First-principles data

compound; symmetry; case; functional; remark; result
hafnium phosphide (HfP); No. 225; -; DFT (PBEsol); -; "density of states within about 0.2 eV of the Fermi level 0.411 states/eV per atom; mean Fermi velocity 8.892 10⁵ m/s"
IrPtGe2; Pmn21; (100) surface, 3.6 Å film; DFT-LDA; -; density of states within about 0.2 eV of the Fermi level 0.683 states/eV per atom
face-centered cubic iridium(001) slab; -; 11.5 Å slab; optB86b-vdW; -; density of states within about 0.2 eV of the Fermi level 0.945 states/eV per atom
potassium hexachloromolybdate(IV) (K₂MoCl₆); No. 225; (111) facet, 16.8 Å slab; revPBE; -; "density of states within about 0.2 eV of the Fermi level 0.606 states/eV per atom; spin polarisation near the Fermi level 100 %; largest spin moment on one atom 1.684 μB"
ZrTiSe₄; No. 10; isolated sheet, 1L; DFT-LDA; doubtful; density of states within about 0.2 eV of the Fermi level 0.180 states/eV per atom
MgBC(112̄0) slab; No. 187; 7.1 Å slab; DFT (PBEsol); -; density of states within about 0.2 eV of the Fermi level 0.203 states/eV per atom
WMoSi4; C2/m; -; DFT (PBE); -; density of states within about 0.2 eV of the Fermi level 0.084 states/eV per atom
Os₄Cd₃Si₃; No. 12; -; DFT (PBEsol); -; density of states within about 0.2 eV of the Fermi level 0.722 states/eV per atom
tantalum (Ta); No. 229; (110) facet, 13.9 Å slab; DFT (PBE); -; density of states within about 0.2 eV of the Fermi level 1.241 states/eV per atom
ruthenium (Ru); No. 225; (110) facet, 5.4 Å slab; DFT (PBE); -; density of states within about 0.2 eV of the Fermi level 1.450 states/eV per atom
B20 MnSi; P213; (001) surface, 6.7 Å film; WC; -; "density of states within about 0.2 eV of the Fermi level 0.594 states/eV per atom; spin polarisation near the Fermi level -37.40 %; largest spin moment on one atom 2.625 μB"
HfZrC₂(101̄0) slab; No. 166; 5.7 Å slab; DFT-LDA; -; density of states within about 0.2 eV of the Fermi level 0.641 states/eV per atom
TaN; -; (11-20) film, about 7 Å thick, with Nb for the outermost Ta; DFT-LDA; -; density of states within about 0.2 eV of the Fermi level 0.529 states/eV per atom
Fe₄Ni; No. 69; -; DFT (PBEsol); -; "density of states within about 0.2 eV of the Fermi level 0.986 states/eV per atom; spin polarisation near the Fermi level -23.48 %; largest spin moment on one atom 2.541 μB"
CoNiGeSi(010) slab; No. 31; 5.3 Å slab; optB86b-vdW; -; density of states within about 0.2 eV of the Fermi level 0.987 states/eV per atom
gray antimony (Sb); -; (101̄1) facet, 10.8 Å slab; PBE+D3(BJ); doubtful; density of states within about 0.2 eV of the Fermi level 0.087 states/eV per atom